Computed values

| Formula | Symmetry | Theory | Result |
|---|---|---|---|
| ordered InP0.4Sb0.6 | Immm, No. 71 | PET-MAD-S 1.6 (machine-learned potential) | heat of formation -0.03 eV/atom |
| Ga6Pt2Mo2Nb | Cm, No. 8 | r2SCAN meta-GGA | Ga-site bond length averaged over the 12 nearest neighbours 2.808 Å |
| C23H11F5Te2S2 | P-1, No. 2 | DFT-LDA | calculated minimum vertical band gap 1.393 eV |
| GaRuH6 | R-3, No. 148 | SevenNet-l3i5 (machine-learned potential) | heat of formation 0.23 eV/atom |